Simulation summary

DFT (PBEsol) gives a neutral V<sub>Pb</sub> center in Ca1 Ni4 Pb1 Si2 (space group No. 187) (supercell of 32 atoms) an electronic density of states near the Fermi level (within about 0.4 eV) of 0.604 states/eV per atom.

DFT (PBE) gives a Fe<sub>Co</sub> center in Co1 Ni1 Si4 (space group No. 123) (site fraction 1/4) an electronic density of states near the Fermi level (within about 0.4 eV) of 0.243 states/eV per atom.

DFT (LDA) gives a Pb<sub>In</sub> center (site 3 of 3) in Bi1 In7 (space group No. 187) (doped with 7.14% lead) (remark: doubtful: the k-mesh, or the interpolation on it, may be too coarse) an electronic density of states near the Fermi level (within about 0.4 eV) of 0.455 states/eV per atom.

PBE+D3(BJ) predicts that MoVS3Te (space group Pm) (remark: doubtful) has an electronic density of states near the Fermi level (within about 0.4 eV) of 0.505 states/eV per atom and a spin polarisation in the vicinity of the Fermi level of -5.70 %.